First-principles data

| crystal | symmetry | method | result |
|---|---|---|---|
| Li2PbO2 | P-3m1 | PBE, averaged at 300 K | mean hole mass 1.396 mₑ |
| Tl2IBr | Pmma | r²SCAN+rVV10, averaged at 300 K | mean hole mass 0.52 mₑ |
| Ag2ZrTeO6 | R-3 | r²SCAN, averaged at 300 K | mean hole mass 2.85 mₑ |
| PdZr2SeS3 | Pm | r²SCAN, averaged at 300 K | mean hole mass 0.88 mₑ |
| Hf2ZrN3I3 | Pmmn | r²SCAN+rVV10, averaged at 300 K | mean hole mass 0.43 mₑ |
| CuHgSeCl | Pbam | r²SCAN+D4, averaged at 300 K | mean hole mass 0.80 mₑ |
| RbHg2AsBr2 | P-4m2 | r²SCAN, without spin-orbit coupling, averaged at 300 K | mean hole mass 0.42 mₑ |
| α-TiNBr | - | r²SCAN, averaged at 300 K | mean hole mass 0.38 mₑ |
| HfNI | Pmmn | r²SCAN+rVV10, averaged at 300 K | mean hole mass 0.42 mₑ |
| β-BiI | - | r²SCAN+rVV10, averaged at 300 K | mean hole mass 0.78 mₑ |
| TlNbO4 | P2/c | a calculation of effective masses (r²SCAN on HSE06's structure, without spin-orbit coupling) | mean hole mass 1.97 mₑ; density-of-states mass of the electrons 1.60 mₑ; electron mass in the lightest direction 0.64 mₑ; electron mass in the heaviest direction 1.63 mₑ; electrons' distance to the next band at their edge 0.61 eV; density-of-states mass of the holes 7.10 mₑ |
| 3R-CuCrO2 | - | r²SCAN+U, averaged at 300 K | mean hole mass 3.33 mₑ |
| ZrNI | R-3m | r²SCAN, averaged at 300 K | mean hole mass 0.82 mₑ |
| TcAlSi | P4/nmm | r²SCAN+rVV10, averaged at 300 K | mean hole mass 0.57 mₑ |
| RbLiSnO2 | C2/m | r²SCAN, averaged at 300 K | mean hole mass 2.96 mₑ |
| In3AlSe4 | R3m | r²SCAN+rVV10, averaged at 300 K | mean hole mass 0.37 mₑ |
| scheelite-type ZrGeO4 | - | r²SCAN+rVV10, averaged at 300 K | mean hole mass 3.29 mₑ |
| GaSnSbO6 | P312 | a calculation of effective masses (r²SCAN on HSE06's structure, without spin-orbit coupling) | mean hole mass 4.65 mₑ; density-of-states mass of the electrons 0.22 mₑ; electron mass in the lightest direction 0.22 mₑ; electron mass in the heaviest direction 0.23 mₑ; electrons' distance to the next band at their edge 5.00 eV; density-of-states mass of the holes 25.70 mₑ |
| xenotime-type LuPO4 | - | a calculation of effective masses (r²SCAN on HSE06's structure, without spin-orbit coupling) | mean hole mass 3.42 mₑ; density-of-states mass of the electrons 0.48 mₑ; electron mass in the lightest direction 0.47 mₑ; electron mass in the heaviest direction 0.51 mₑ; electrons' distance to the next band at their edge 0.57 eV; density-of-states mass of the holes 4.41 mₑ |
| BaCdS2 | Pnma | r²SCAN, averaged at 300 K | mean hole mass 1.10 mₑ |
| delafossite LaCuO2 | R-3m | r²SCAN, averaged at 300 K | mean hole mass 3.46 mₑ |
| InTeI | Pnnm | a calculation of effective masses (r²SCAN on HSE06+D3's structure, without spin-orbit coupling) | mean hole mass 1.08 mₑ; density-of-states mass of the electrons 0.23 mₑ; electron mass in the lightest direction 0.19 mₑ; electron mass in the heaviest direction 0.34 mₑ; electrons' distance to the next band at their edge 0.66 eV; density-of-states mass of the holes 1.78 mₑ |
| LiTaS3 | R3c | r²SCAN, averaged at 300 K | mean hole mass 0.84 mₑ |
| WOBr4 | I4 | r²SCAN+rVV10, averaged at 300 K | mean hole mass 2.95 mₑ |